Computed values

When the initial uptake of tris(tert-butoxy)(hydroxy)silane with no inhibitor on bare Mo(110) versus amorphous SiO2 with 4.1 OH per nm² (precursor at 10 Pa) is calculated with transition-state theory on r²SCAN+rVV10 (no better than guessing on published processes) (remark: this method missed its lab check on sticking probabilities; first steps on ideal surfaces, not a film's selectivity; one patch of a glass that a learned potential made; the limits are for a further step that takes 1 s or no time; the slab has a lower form; this approach missed its lab check on selectivity), the lower limit of log10 of the uptake rate on Mo(110) over that on SiO2 (150 °C) is 0.0, the lower limit of log10 of the uptake rate on Mo(110) over that on SiO2 (250 °C) is 4.7, the lower limit of log10 of the uptake rate on Mo(110) over that on SiO2 (350 °C) is 5.1, the upper limit of log10 of the uptake rate on Mo(110) over that on SiO2 (150 °C) is 4.1, the upper limit of log10 of the uptake rate on Mo(110) over that on SiO2 (250 °C) is 6.1 and the upper limit of log10 of the uptake rate on Mo(110) over that on SiO2 (350 °C) is 6.9.